Calculated properties

crystal & symmetry & method & result \\
\hline
monoclinic Hf10C9 & C2/c, #15 & r²SCAN & shortest Hf–C bond length 2.20 angstrom \\
tetragonal Rh2AuGa2 & P4/mbm, #127 & r²SCAN & shortest Rh–Ga bond length 2.52 angstrom; shortest Au–Ga bond length 2.74 angstrom \\
orthorhombic Y6Co2Zn & Immm, #71 & r²SCAN & distance between nearest cobalt atoms 2.16 angstrom; shortest Y–Co bond length 2.82 angstrom; shortest Y–Zn bond length 2.98 angstrom \\
trigonal Ti8In4CN3 & P-3m1, #164 & r²SCAN & shortest Ti–N bond length 2.09 angstrom; shortest Ti–C bond length 2.11 angstrom; shortest Ti–In bond length 2.98 angstrom \\
monoclinic Cs3VO3S & P21/m, #11 & r²SCAN+rVV10 & shortest V–O bond length 1.69 angstrom; shortest V–S bond length 2.24 angstrom; shortest Cs–O bond length 2.91 angstrom \\
trigonal CaLa2In3 & P-3m1, #164 & r²SCAN & shortest La–In bond length 3.33 angstrom; shortest Ca–In bond length 3.38 angstrom \\
monoclinic YSc5Se6 & C2/m, #12 & r²SCAN & shortest Sc–Se bond length 2.70 angstrom; shortest Y–Se bond length 2.82 angstrom \\
monoclinic CdPaBr6 & C2/m, #12 & r²SCAN+rVV10 & shortest Cd–Br bond length 2.75 angstrom; shortest Pa–Br bond length 2.77 angstrom \\
monoclinic Tm2CoGe2 & C2/m, #12 & r²SCAN & shortest Co–Ge bond length 2.36 angstrom; shortest Tm–Ge bond length 2.88 angstrom; shortest Tm–Co bond length 2.90 angstrom \\
tetragonal SrAuZn2Sn & I4mm, #107 & r²SCAN & shortest Au–Zn bond length 2.61 angstrom; shortest Zn–Sn bond length 2.72 angstrom; shortest Sr–Au bond length 3.46 angstrom \\
tetragonal HoCrO4 & I4122, #98 & r²SCAN+U & shortest Cr–O bond length 1.69 angstrom; shortest Ho–O bond length 2.29 angstrom \\
monoclinic Rb2AgHCl6 & P21/c, #14 & r²SCAN+rVV10 & shortest H–Cl bond length 1.58 angstrom; shortest Ag–Cl bond length 2.30 angstrom; shortest Rb–Cl bond length 3.31 angstrom \\
orthorhombic Sr2IrCuGa4 & Amm2, #38 & r²SCAN & shortest Cu–Ga bond length 2.49 angstrom; shortest Ir–Ga bond length 2.55 angstrom; shortest Sr–Ir bond length 3.09 angstrom; shortest Sr–Cu bond length 3.11 angstrom \\
Mg2InBi & P4/mmm & r²SCAN+rVV10 & shortest Mg–Bi bond length 3.21 angstrom; shortest Mg–In bond length 3.21 angstrom \\
Ba2ZnFe2F14 & Pc & r²SCAN+U & shortest Fe–F bond length 1.75 angstrom; shortest Zn–F bond length 1.96 angstrom; distance between nearest fluorine atoms 2.06 angstrom; shortest Ba–F bond length 2.62 angstrom \\
orthorhombic Sc6Ni2Si & Immm, #71 & r²SCAN & distance between nearest nickel atoms 2.39 angstrom; shortest Sc–Ni bond length 2.51 angstrom; shortest Sc–Si bond length 2.76 angstrom \\